Simulation summary

[r2SCAN+rVV10] AuSb2S2 in P2_1/m, No. 11: exfoliation energy per unit area = 23.8 meV/Å^2, E_exf = 121 meV/atom, single-layer electronic density of states at the Fermi energy = 0.15 per eV per atom, monolayer WF = 4.21 eV, single-layer thickness (outermost atoms, center to center) = 2.60 Å
[r2SCAN+rVV10] PtSeS in P3m1, No. 156: exfoliation energy per unit area = 23.7 meV/Å^2, E_exf = 91 meV/atom, work function difference ΔΦ between the two faces of the monolayer = 0.74 eV, single-layer thickness (outermost atoms, center to center) = 2.58 Å
[r2SCAN+rVV10] MnTe2 in R-3m: exfoliation energy per unit area = 13.7 meV/Å^2, E_exf = 61 meV/atom, exfoliation energy without layer relaxation = 17.8 meV/Å^2, exfoliation energy for a more favorable stacking order = 21.6 meV/Å^2, single-layer electronic density of states at the Fermi energy = 0.39 per eV per atom
[r2SCAN+rVV10] InGeS3 in C2/m: exfoliation energy per unit area = 17.6 meV/Å^2, E_exf = 39 meV/atom, ionisation energy of the monolayer = 5.89 eV, single-layer electron affinity = 4.67 eV
[r2SCAN+rVV10] AlSnSe in R-3m: exfoliation energy per unit area = 14.8 meV/Å^2, E_exf = 35 meV/atom, single-layer electronic density of states at the Fermi energy = 0.17 per eV per atom, monolayer band overlap = 0.20 eV, monolayer WF = 3.72 eV
[r2SCAN+rVV10] ZnPtCl6 in C2: exfoliation energy per unit area = 13.1 meV/Å^2, E_exf = 52 meV/atom, ionisation energy of the monolayer = 7.88 eV
[r2SCAN+rVV10] NpS2I2 in C2/m, No. 12: exfoliation energy per unit area = 11.4 meV/Å^2, E_exf = 56 meV/atom, exfoliation energy for a more favorable stacking order = 12.5 meV/Å^2
[r2SCAN+U+rVV10] FeGeF4 in C2/c: exfoliation energy per unit area = 11.9 meV/Å^2, E_exf = 24 meV/atom, exfoliation energy for a more favorable stacking order = 13.8 meV/Å^2, ionisation energy of the monolayer = 5.74 eV, single-layer electron affinity = 2.46 eV